NiPt3 in P4/mmm, no. 123, +0.8% uniaxial strain parallel to [001] by r2SCAN → computed electronic band gap 0.00 eV
NiVO4 in Imma, -1.2% biaxial strain in the (001) plane by HSE06 → computed electronic band gap 1.86 eV
CdPd2Pt5 in I4/mmm, no. 139 by HSE06 → computed electronic band gap 0.00 eV
InPd3 in Fm-3m, no. 225 by LDA → computed electronic band gap 0.00 eV